The Co interstitial (Co_i) in alpha-Al2O3 in R-3c (in the lowest form on its migration path) was studied in PBEsol (remark: not checked against measurements), where its relaxation volume (charge state +3, electron reservoir at the VBM) equals 12.4 Å³ and its relaxation volume in charge state +3 with the Fermi level at the conduction band minimum equals 37.0 Å³.
Within r2SCAN, Br_i migration in Mo3Si in Pm-3n (at the highest saddle for diffusion in three dimensions, Br next to 3 Mo and 2 Si) (remark: rough, from a coarse k-mesh) is found to have a V_rel of 26.2 Å³.